Computed values

crystal & symmetry & case & functional & remark & energy of substitution [eV] \\
\hline
Sc$_{4}$Ir$_{2}$In & R$\bar{3}$m & substitutional Pd on the Ir site, sublattice concentration 1/8 & BEEF-vdW & doubtful: it includes the strain energy of another functional's geometry & 0.4 \\